Calculated properties

compound; space group; theory; CIE 1976 lightness; a*; b* value; chroma (C*ab)
Ba₂Zn₆Si₃; P-62m, hexagonal; DFT-r2SCAN; 79; 2; -4; 4
BaPd₄Ga₈; I4/mmm, tetragonal; DFT-r2SCAN; 83; -2; 2; 3
Ho₂Al₃Si₂; C2/m, monoclinic; DFT-r2SCAN; 80; 0.00; -1; 1
MgIr2Zn6; R-3m; DFT-r2SCAN; 72; 7; 2; 7